DFT results

With TM, we obtain for tetragonal MoPtAl$_{2}$ (space group No. 123) a density of states within about 0.2 eV of the Fermi energy of 0.660 states/eV per atom and a Fermi velocity averaged over the Fermi surface of 3.595 10⁵ m/s.
Calculations on monoclinic In$_{2}$BAlSb$_{4}$ (space group No. 6) with DFT (r2SCAN) yield a density of states within about 0.2 eV of the Fermi energy of 0.064 states/eV per atom.
Calculations on orthorhombic NiSi (space group No. 59) with SCAN yield a density of states within about 0.2 eV of the Fermi energy of 0.254 states/eV per atom and a Fermi velocity averaged over the Fermi surface of 6.122 10⁵ m/s.
With hybrid DFT (HSE06), we obtain for alpha-ThSi2-type LaGe2 (space group I41/amd) (+0.5% uniaxial strain along [001]) a density of states within about 0.2 eV of the Fermi energy of 0.282 states/eV per atom.
Calculations on trigonal Ga$_{2}$AlN$_{2}$As (space group No. 156) with DFT (PBEsol) yield a density of states within about 0.2 eV of the Fermi energy of 0.155 states/eV per atom, a Hill-averaged shear modulus G$_{H}$ of 49.72 GPa, an E$_{Hill}$ of 130.9 GPa, an elastic constant C$_{11}$ of 194.7 GPa, an elastic constant C$_{12}$ of 57.15 GPa and an elastic constant C$_{13}$ of 82.37 GPa.
With DFT (PBEsol), we obtain for tetragonal Mn$_{2}$VAl$_{3}$ (space group No. 123) a density of states within about 0.2 eV of the Fermi energy of 0.595 states/eV per atom, a spin polarization P close to the Fermi level of -21.70 %, a Hill-averaged shear modulus G$_{H}$ of 81.86 GPa, an E$_{Hill}$ of 206.7 GPa, an elastic constant C$_{11}$ of 308.0 GPa and an elastic constant C$_{12}$ of 36.22 GPa.
Calculations on tetragonal CuTa$_{2}$Sb$_{3}$ (space group No. 115) with DFT (PBEsol) yield a density of states within about 0.2 eV of the Fermi energy of 0.552 states/eV per atom, a Hill-averaged shear modulus G$_{H}$ of 82.38 GPa, an E$_{Hill}$ of 207.0 GPa, an elastic constant C$_{11}$ of 206.7 GPa, an elastic constant C$_{12}$ of 109.9 GPa and an elastic constant C$_{13}$ of 94.65 GPa.
With r2SCAN+D3(BJ), we obtain for rhombohedral WRu$_{3}$C$_{4}$ (space group No. 160) a density of states within about 0.2 eV of the Fermi energy of 0.455 states/eV per atom.
Calculations on LaScZn2 (space group Fm-3m) with hybrid DFT (HSE06) (remark: doubtful: the average over energy may be far from the value at the Fermi level itself, and can even change the other way) yield a density of states within about 0.2 eV of the Fermi energy of 0.877 states/eV per atom.
Calculations on monoclinic Zn$_{2}$Pb$_{2}$Bi$_{3}$As (space group No. 5) with DFT (PBEsol) yield a density of states within about 0.2 eV of the Fermi energy of 0.189 states/eV per atom, a Hill-averaged shear modulus G$_{H}$ of 13.55 GPa, an E$_{Hill}$ of 36.44 GPa, a ν (Hill average) of 0.345, a longitudinal wave speed c$_{L}$ in a polycrystal of 2.692 km s⁻¹ and a transverse acoustic velocity v$_{T}$ in polycrystalline form of 1.310 km s⁻¹.
With r2SCAN+SOC, we obtain for orthorhombic Sc$_{2}$Pd$_{2}$HgAu (space group No. 38) a density of states within about 0.2 eV of the Fermi energy of 0.433 states/eV per atom.
Calculations on monoclinic Sc$_{4}$SbTe$_{4}$ (space group No. 12) (ε_[001] = -3%, uniaxial) with DFT (r2SCAN) yield a density of states within about 0.2 eV of the Fermi energy of 0.342 states/eV per atom, an energy relative to the unstrained structure of 5.170 meV atom⁻¹ and a stress along the uniaxial loading direction (positive for tension) of -1.985 GPa.
With hybrid DFT (HSE06), we obtain for tetragonal HgZnGe$_{2}$Bi$_{4}$ (space group No. 82) a density of states within about 0.2 eV of the Fermi energy of 0.056 states/eV per atom.
Calculations on In4AlAs3Sb2 (space group R3m) with hybrid DFT (HSE06) yield a density of states within about 0.2 eV of the Fermi energy of 0.022 states/eV per atom.
With PBEsol+SOC, we obtain for HfSnSe4 (space group C2/m) a density of states within about 0.2 eV of the Fermi energy of 0.239 states/eV per atom.
Calculations on orthorhombic Nb$_{2}$CN (space group No. 36) with DFT (LDA) yield a density of states within about 0.2 eV of the Fermi energy of 0.519 states/eV per atom.
With DFT (LDA), we obtain for orthorhombic Si$_{7}$C (space group No. 38) a density of states within about 0.2 eV of the Fermi energy of 0.091 states/eV per atom.
Calculations on tetragonal Cu$_{2}$Al$_{3}$ (space group No. 139) with rSCAN yield a density of states within about 0.2 eV of the Fermi energy of 0.320 states/eV per atom.
Calculations on BaIn2O2 (space group I41/amd) with PBEsol+U yield a density of states within about 0.2 eV of the Fermi energy of 0.551 states/eV per atom.
Calculations on tetragonal HfMnAu$_{4}$ (space group No. 123) with DFT (PBEsol) yield a density of states within about 0.2 eV of the Fermi energy of 0.429 states/eV per atom, a spin polarization P close to the Fermi level of 16.31 %, a Hill-averaged shear modulus G$_{H}$ of 46.71 GPa, an E$_{Hill}$ of 127.7 GPa, an elastic constant C$_{11}$ of 179.2 GPa and an elastic constant C$_{12}$ of 155.7 GPa.
Calculations on hexagonal WN (space group No. 186) with TPSS yield a density of states within about 0.2 eV of the Fermi energy of 0.694 states/eV per atom, a Fermi velocity averaged over the Fermi surface of 3.902 10⁵ m/s and a relative energy vs. the Cm polymorph of 336.4 meV atom⁻¹.
With PBEsol+SOC, we obtain for orthorhombic TaPd$_{5}$ (space group No. 65) a density of states within about 0.2 eV of the Fermi energy of 0.536 states/eV per atom.
Calculations on cubic TiPtCu$_{4}$ (space group No. 216) with r2SCAN-L yield a density of states within about 0.2 eV of the Fermi energy of 0.420 states/eV per atom.
Calculations on LaCu3Al2 (space group P6/mmm) with DFT (r2SCAN) (remark: doubtful) yield a density of states within about 0.2 eV of the Fermi energy of 0.421 states/eV per atom.
Calculations on orthorhombic CoPtB$_{2}$ (space group No. 38) with DFT (LDA) yield a density of states within about 0.2 eV of the Fermi energy of 0.430 states/eV per atom and a Fermi velocity averaged over the Fermi surface of 3.942 10⁵ m/s.
With revTPSS, we obtain for cubic AuIn$_{2}$ (space group No. 225) (ε_[110] = -0.75%, uniaxial) a density of states within about 0.2 eV of the Fermi energy of 0.338 states/eV per atom, a Fermi velocity averaged over the Fermi surface of 11.90 10⁵ m/s, an energy relative to the unstrained structure of 0.170 meV atom⁻¹ and a stress along the uniaxial loading direction (positive for tension) of -0.293 GPa.
Calculations on tetragonal Y$_{2}$AsO$_{2}$ (space group No. 139) with DFT (r2SCAN) yield a density of states within about 0.2 eV of the Fermi energy of 0.152 states/eV per atom, a Hill-averaged shear modulus G$_{H}$ of 30.26 GPa, an E$_{Hill}$ of 80.93 GPa, an elastic constant C$_{11}$ of 160.7 GPa, an elastic constant C$_{12}$ of 72.28 GPa and an elastic constant C$_{13}$ of 35.43 GPa.
Calculations on trigonal In$_{7}$Zn$_{2}$ (space group No. 162) (at the lattice parameters of In$_{7}$Pb$_{2}$) with DFT (r2SCAN) (remark: doubtful) yield a density of states within about 0.2 eV of the Fermi energy of 0.537 states/eV per atom.
Calculations on cubic WMnRuAl (space group No. 216) with DFT (r2SCAN) yield a density of states within about 0.2 eV of the Fermi energy of 0.190 states/eV per atom and a Fermi velocity averaged over the Fermi surface of 3.228 10⁵ m/s.
With DFT (PBEsol), we obtain for orthorhombic SrLaFe (space group No. 63) a density of states within about 0.2 eV of the Fermi energy of 1.181 states/eV per atom, a spin polarization P close to the Fermi level of -24.88 %, a Hill-averaged shear modulus G$_{H}$ of 11.28 GPa, an E$_{Hill}$ of 28.72 GPa, a largest local magnetic moment (spin contribution) of 1.125 μ_B and a ν (Hill average) of 0.273.
With hybrid DFT (HSE06), we obtain for CaCdGe (space group P4/nmm) a density of states within about 0.2 eV of the Fermi energy of 0.134 states/eV per atom, a Hill-averaged shear modulus G$_{H}$ of 32.10 GPa, an E$_{Hill}$ of 79.69 GPa, an elastic constant C$_{11}$ of 101.8 GPa, an elastic constant C$_{12}$ of 20.33 GPa and an elastic constant C$_{13}$ of 30.27 GPa.
Calculations on NiAs-type AuSn (ε_[1$\bar{1}$00] = +2%, uniaxial) with TM yield a density of states within about 0.2 eV of the Fermi energy of 0.341 states/eV per atom, a Fermi velocity averaged over the Fermi surface of 11.17 10⁵ m/s, an energy relative to the unstrained structure of -0.243 meV atom⁻¹ and a stress along the uniaxial loading direction (positive for tension) of 0.282 GPa.